First-principles data

PET-OMAD-S (machine-learned potential) gives the (110) surface of SrCaSn [F-43m] (8.2 Å film) an E_surf of 0.56 J m⁻².
r2SCAN+D4 gives the (11-20) ordered Mg0.25Hg0.75Se0.25Te0.75 surface [R3m] (9.1 Å slab) (remark: doubtful: it includes the strain energy of another functional's geometry) an E_surf of 0.26 J m⁻².
AM05 gives the (100) surface of MgTl2SiSe4 [I-42m] (7.9 Å film) an E_surf of 0.15 J m⁻².
DFT (PBEsol) gives the (1 0 0) Mo3W2Nb2 surface [C2/m] (14.9 Å slab) an E_surf of 3.40 J m⁻².
EAM (force field) predicts that the (0 1 0) CoMo2W2 surface [Cm] (7.8 Å slab) has an E_surf of 2.66 J m⁻².
DFT (PBEsol) gives the (010) surface of HfPt3Pd4 [Immm] (8.0 Å film) an E_surf of 2.19 J m⁻².
AM05 gives the (1 0 0) CuAgCaSi2 surface [I-4m2] (4.1 Å slab) an E_surf of 1.25 J m⁻².
HISS predicts that the (11-20) InRh2Ba surface [R-3m] (11.5 Å slab) (remark: doubtful: it includes the strain energy of another functional's geometry) has an E_surf of 0.93 J m⁻².
r2SCAN meta-GGA gives the (1 0 0) Au2Pd6Pt surface [C2/m] (16.7 Å slab) an E_surf of 1.62 J m⁻².
r2SCAN meta-GGA gives the (0 1 0) marcasite-type OsTe2 surface (6.4 Å slab) an E_surf of 1.10 J m⁻².
HSE06 hybrid DFT gives the (1 0 1) Ir2BaB2 surface [I4/mmm] (11.1 Å slab) (remark: doubtful: it includes the strain energy of another functional's geometry) an E_surf of 1.53 J m⁻².
HSE06 hybrid DFT predicts that the (10-10) surface of Au2Cu3In [P-62m] (4.2 Å film) (remark: doubtful: it includes the strain energy of another functional's geometry) has an E_surf of 1.05 J m⁻².
DFT (PBEsol) gives the (11-20) Sc2AsTe surface [P63/mmc] (3.9 Å slab) an E_surf of 0.92 J m⁻².
TM predicts that the (100) surface of D022 NbAl3 [I4/mmm] (9.6 Å film) (remark: doubtful: it includes the strain energy of another functional's geometry) has an E_surf of 2.40 J m⁻².
DFT-LDA gives the (010) surface of TlGaO2 [Ima2] (4.0 Å film) (remark: doubtful: it includes the strain energy of another functional's geometry) an E_surf of 0.98 J m⁻².
HSE06 hybrid DFT gives the (010) surface of Ta3O7F [Cmmm] (10.7 Å film) an E_surf of 1.18 J m⁻².
DFT (PBEsol) predicts that the (11-20) CuAgSr surface [P-6m2] (6.7 Å slab) has an E_surf of 0.85 J m⁻².
MACE-MPA-0 (machine-learned potential) predicts that the (1 0 0) FeLiN surface [Pmn21] (4.3 Å slab) has an E_surf of 1.26 J m⁻².
PET-MAD-S 1.6 (machine-learned potential) gives the (11-20) In2ScN3 surface [P3m1] (5.2 Å slab) an E_surf of 1.59 J m⁻².
DFT (PBEsol) gives the (10-11) surface of PtAg [R-3m] (9.6 Å film) an E_surf of 1.55 J m⁻².
PET-OMat-S (machine-learned potential) gives the (010) surface of Fe5As [Cmmm] (11.8 Å film) an E_surf of 2.73 J m⁻².
PET-OMat-S (machine-learned potential) predicts that the (1 0 0) NiPtFe2 surface [I-4m2] (5.5 Å slab) has an E_surf of 2.21 J m⁻².
r2SCAN meta-GGA gives the (001) surface of Ag2Zn8Ga [C2/m] (19.0 Å film) an E_surf of 0.95 J m⁻².
r2SCAN+D3(BJ)-ATM predicts that the (11-20) AlCu4Ag2 surface [R3m] (4.1 Å slab) (remark: doubtful: it includes the strain energy of another functional's geometry) has an E_surf of 1.54 J m⁻².
SOGGA gives the (110) surface of MnFe8 [I4/mmm] (11.8 Å film) (remark: doubtful: it includes the strain energy of another functional's geometry) an E_surf of 3.08 J m⁻².
HISS predicts that the (11-20) WNbSi2C4 surface [P3m1] (6.3 Å slab) (remark: doubtful: it includes the strain energy of another functional's geometry) has an E_surf of 1.99 J m⁻².
DFT (PBEsol) predicts that the (1 0 0) In2AuNi2 surface [P4/mbm] (10.3 Å slab) has an E_surf of 1.55 J m⁻².
HSE06 hybrid DFT gives the (10-10) Ga4Co2RuY surface [R-3m] (3.5 Å slab) (remark: doubtful: it includes the strain energy of another functional's geometry) an E_surf of 1.29 J m⁻².
SevenNet-l3i5 (machine-learned potential) predicts that the (1 1 0) ZnAuGe surface [F-43m] (6.4 Å slab) has an E_surf of 0.54 J m⁻².
Tersoff (force field) gives the (0 1 0) SiC surface [Amm2] (6.3 Å slab) (remark: doubtful: the reference from which the result counts may be unsound) an E_surf of 1.06 J m⁻². Experiment gives SiC (phase not stated) a mean surface energy of 2.8 J/m² (ceramic).
r2SCAN meta-GGA gives the (0 0 1) AuNiY surface [P21/c] (13.7 Å slab) an E_surf of 1.49 J m⁻².
r2SCAN meta-GGA predicts that the (1 0 0) Sc4YN5 surface [C2/m] (13.9 Å slab) has an E_surf of 3.14 J m⁻².